Task: estimate the MACE-MPA-0 (machine-learned potential) result for HfTiAg (P4/nmm) (remark: without LO-TO splitting).
Answer: top zone-centre optical mode 194 cm-1

Task: estimate the hybrid DFT (HSE06) result for ordered ZnS$_{0.2}$Se$_{0.8}$ (R3m) (remark: without LO-TO splitting).
Answer: top zone-centre optical mode 316 cm-1